DFT-r2SCAN predicts that tetragonal LaSc$_{2}$Au$_{3}$ in P4/mmm, No. 123 has a C$_{abs}$/V of a small sphere in water (400–700 nm) of 26 μm²/μm³ and a C$_{abs}$/V of a small sphere in water (700–1350 nm) of 6.8 μm²/μm³.
DFT-r2SCAN gives orthorhombic MgCuAl$_{4}$ in Cmcm, No. 63 a C$_{abs}$/V of a small sphere in water (400–700 nm) of 6.7 μm²/μm³ and a C$_{abs}$/V of a small sphere in water (700–1350 nm) of 2.3 μm²/μm³.
DFT-r2SCAN gives hexagonal YNi$_{4}$B in P6/mmm, No. 191 a C$_{abs}$/V of a small sphere in water (400–700 nm) of 17 μm²/μm³ and a C$_{abs}$/V of a small sphere in water (700–1350 nm) of 4.5 μm²/μm³.
DFT-r2SCAN predicts that orthorhombic La$_{2}$SnSi$_{2}$ in Cmmm, No. 65 has a C$_{abs}$/V of a small sphere in water (400–700 nm) of 15 μm²/μm³ and a C$_{abs}$/V of a small sphere in water (700–1350 nm) of 5.2 μm²/μm³.
DFT-r2SCAN predicts that Zr12Zn3In in P4/mmm has a C$_{abs}$/V of a small sphere in water (400–700 nm) of 16 μm²/μm³ and a C$_{abs}$/V of a small sphere in water (700–1350 nm) of 3.9 μm²/μm³.
DFT-r2SCAN gives tetragonal NdRh₂Ge₂ in I4/mmm, tetragonal a C$_{abs}$/V of a small sphere in water (400–700 nm) of 19 μm²/μm³ and a C$_{abs}$/V of a small sphere in water (700–1350 nm) of 6.0 μm²/μm³.
DFT-r2SCAN gives monoclinic Nb$_{2}$Ga$_{3}$Ge in C2/m, No. 12 a C$_{abs}$/V of a small sphere in water (400–700 nm) of 10 μm²/μm³ and a C$_{abs}$/V of a small sphere in water (700–1350 nm) of 4.1 μm²/μm³.
DFT-r2SCAN predicts that orthorhombic Y$_{3}$ZrN$_{4}$ in Cmmm, No. 65 has a C$_{abs}$/V of a small sphere in water (400–700 nm) of 4.8 μm²/μm³ and a C$_{abs}$/V of a small sphere in water (700–1350 nm) of 33 μm²/μm³.
DFT-r2SCAN predicts that orthorhombic Ba$_{6}$SrMg$_{5}$ in Immm, No. 71 has a C$_{abs}$/V of a small sphere in water (400–700 nm) of 32 μm²/μm³ and a C$_{abs}$/V of a small sphere in water (700–1350 nm) of 9.0 μm²/μm³.
DFT-r2SCAN gives tetragonal Cu$_{3}$Sn in I4/mmm, No. 139 a C$_{abs}$/V of a small sphere in water (400–700 nm) of 21 μm²/μm³ and a C$_{abs}$/V of a small sphere in water (700–1350 nm) of 2.6 μm²/μm³.
DFT-r2SCAN predicts that monoclinic Ba$_{2}$CuZn$_{2}$ in C2/m, No. 12 has a C$_{abs}$/V of a small sphere in water (400–700 nm) of 37 μm²/μm³ and a C$_{abs}$/V of a small sphere in water (700–1350 nm) of 5.3 μm²/μm³.
DFT-r2SCAN predicts that rhombohedral ZnAl$_{3}$ in R$\bar{3}$m, No. 166 has a C$_{abs}$/V of a small sphere in water (400–700 nm) of 3.3 μm²/μm³ and a C$_{abs}$/V of a small sphere in water (700–1350 nm) of 0.90 μm²/μm³.
DFT-r2SCAN predicts that rhombohedral Mg$_{4}$Pd$_{2}$Cu in R$\bar{3}$m, No. 166 has a C$_{abs}$/V of a small sphere in water (400–700 nm) of 27 μm²/μm³ and a C$_{abs}$/V of a small sphere in water (700–1350 nm) of 2.2 μm²/μm³.
DFT-r2SCAN predicts that ScZr2NiIr2Al3 in Amm2 has a C$_{abs}$/V of a small sphere in water (400–700 nm) of 13 μm²/μm³ and a C$_{abs}$/V of a small sphere in water (700–1350 nm) of 4.9 μm²/μm³.
DFT-r2SCAN predicts that trigonal CaLa in P$\bar{3}$m1, No. 164 has a C$_{abs}$/V of a small sphere in water (400–700 nm) of 26 μm²/μm³ and a C$_{abs}$/V of a small sphere in water (700–1350 nm) of 5.8 μm²/μm³.
r²SCAN+rVV10 predicts that monoclinic SbAs$_{2}$P in Pm, No. 6 has a C$_{abs}$/V of a small sphere in water (400–700 nm) of 7.7 μm²/μm³ and a C$_{abs}$/V of a small sphere in water (700–1350 nm) of 2.0 μm²/μm³.
DFT-r2SCAN predicts that tetragonal Sc$_{2}$Ir$_{5}$GaSi$_{2}$ in P4/mbm, No. 127 has a C$_{abs}$/V of a small sphere in water (400–700 nm) of 15 μm²/μm³ and a C$_{abs}$/V of a small sphere in water (700–1350 nm) of 3.4 μm²/μm³.
DFT-r2SCAN gives tetragonal NbCo$_{3}$Ga$_{2}$ in P4/mmm, No. 123 a C$_{abs}$/V of a small sphere in water (400–700 nm) of 14 μm²/μm³ and a C$_{abs}$/V of a small sphere in water (700–1350 nm) of 5.4 μm²/μm³.
DFT-r2SCAN predicts that orthorhombic Ca$_{2}$Co$_{2}$SiC in Immm, No. 71 has a C$_{abs}$/V of a small sphere in water (400–700 nm) of 19 μm²/μm³ and a C$_{abs}$/V of a small sphere in water (700–1350 nm) of 7.4 μm²/μm³.
r²SCAN+rVV10 gives cubic Ag$_{3}$HfS$_{4}$ in P$\bar{4}$3m, No. 215 a C$_{abs}$/V of a small sphere in water (400–700 nm) of 2.4 μm²/μm³ and a C$_{abs}$/V of a small sphere in water (700–1350 nm) of 4.5 μm²/μm³.
DFT-r2SCAN predicts that ZrNiRhIr in Pmmm has a C$_{abs}$/V of a small sphere in water (400–700 nm) of 8.1 μm²/μm³ and a C$_{abs}$/V of a small sphere in water (700–1350 nm) of 4.8 μm²/μm³.
DFT-r2SCAN predicts that monoclinic CaAgSn$_{3}$ in Cm, No. 8 has a C$_{abs}$/V of a small sphere in water (400–700 nm) of 11 μm²/μm³ and a C$_{abs}$/V of a small sphere in water (700–1350 nm) of 3.9 μm²/μm³.
DFT-r2SCAN predicts that monoclinic Y$_{6}$Se$_{5}$S in C2/m, No. 12 has a C$_{abs}$/V of a small sphere in water (400–700 nm) of 45 μm²/μm³ and a C$_{abs}$/V of a small sphere in water (700–1350 nm) of 5.7 μm²/μm³.
DFT-r2SCAN gives tetragonal MgNiRh$_{2}$ in P4/mmm, No. 123 a C$_{abs}$/V of a small sphere in water (400–700 nm) of 15 μm²/μm³ and a C$_{abs}$/V of a small sphere in water (700–1350 nm) of 3.0 μm²/μm³.
DFT-r2SCAN gives tetragonal Sr$_{2}$CaZn$_{2}$ in P4/mbm, No. 127 a C$_{abs}$/V of a small sphere in water (400–700 nm) of 68 μm²/μm³ and a C$_{abs}$/V of a small sphere in water (700–1350 nm) of 4.8 μm²/μm³.
DFT-r2SCAN predicts that Zr2AgGa2 in C2/m has a C$_{abs}$/V of a small sphere in water (400–700 nm) of 17 μm²/μm³ and a C$_{abs}$/V of a small sphere in water (700–1350 nm) of 5.6 μm²/μm³.
DFT-r2SCAN gives Sr2Ag3Zn in Fmmm a C$_{abs}$/V of a small sphere in water (400–700 nm) of 27 μm²/μm³ and a C$_{abs}$/V of a small sphere in water (700–1350 nm) of 8.7 μm²/μm³.
DFT-r2SCAN gives tetragonal Sr$_{2}$AgSn$_{5}$ in I4mm, No. 107 a C$_{abs}$/V of a small sphere in water (400–700 nm) of 15 μm²/μm³ and a C$_{abs}$/V of a small sphere in water (700–1350 nm) of 3.3 μm²/μm³.
DFT-r2SCAN gives tetragonal SrAu$_{2}$GaGe in P4/nmm, No. 129 a C$_{abs}$/V of a small sphere in water (400–700 nm) of 23 μm²/μm³ and a C$_{abs}$/V of a small sphere in water (700–1350 nm) of 6.6 μm²/μm³.
DFT-r2SCAN predicts that YRh5Si2 in Immm has a C$_{abs}$/V of a small sphere in water (400–700 nm) of 15 μm²/μm³ and a C$_{abs}$/V of a small sphere in water (700–1350 nm) of 4.7 μm²/μm³.
DFT-r2SCAN gives orthorhombic NbPdPt in Imm2, No. 44 a C$_{abs}$/V of a small sphere in water (400–700 nm) of 10 μm²/μm³ and a C$_{abs}$/V of a small sphere in water (700–1350 nm) of 4.3 μm²/μm³.
DFT-r2SCAN gives tetragonal YRu$_{2}$Ga$_{2}$ in I4/mmm, No. 139 a C$_{abs}$/V of a small sphere in water (400–700 nm) of 17 μm²/μm³ and a C$_{abs}$/V of a small sphere in water (700–1350 nm) of 4.8 μm²/μm³.